crystal; symmetry; system; method; result
K1 N1 O1 Ti1; Pca2_1, No. 29; -; DFT (r2SCAN); formation energy -2.00 eV per atom
Cr1 O12 Sc7; C2/c, No. 15; (111) surface; DFT (r2SCAN); surface energy 1.18 J/m²
CsIr2Ge2; I4/mmm; -; DFT (r2SCAN); "shear modulus 27 GPa; Young's modulus 67 GPa"
Bi1 In1 O3; Pnma, No. 62; -; hybrid DFT (HSE06); computed band gap 3.69 eV
Ac4TeSeS4; P2/m; gap: HSE06, wavelength: 589, thickness: 500; HSE06 (with r²SCAN's spin-orbit coupling added); "computed band gap with spin-orbit coupling 3.05 eV; computed excess of the least direct gap over the band gap with spin-orbit coupling 0.00 eV"
As1 La3 S3; R3c, No. 161; (01-12) surface; DFT (r2SCAN); surface energy 0.82 J/m²
Ho2 O7 V2; Fd-3m, No. 227; (331) surface; DFT (r2SCAN); surface energy 1.09 J/m²
Al1 N1 O1 Zn1; P4_2/m, No. 84; -; hybrid DFT (HSE06); computed least direct gap 3.63 eV